Calculated properties

- Zr2Fe3Ga [P63/mmc], +2.4% biaxial strain in the (10-10) plane: DFT (LDA) density of states within about 0.4 eV of the Fermi energy 0.799 states/eV per atom, electron spin polarization in an energy window around EF 1.42 %, maximum spin magnetic moment on a single atom 1.495 Bohr magnetons
- In5Sb4Bi [R3m], +2.25% uniaxial strain along [0001]: DFT-PBEsol mean atomic volume 35.7 Å^3/atom
- lanthanum hexaboride (LaB6) [Pm-3m], +1.5% biaxial strain in the (001) plane: MS2 calculated E_gap 0.00 eV
- MgHg3ZnTe5 [Cm]: SevenNet-l3i5 (machine-learned potential) enthalpy of formation -0.37 eV/atom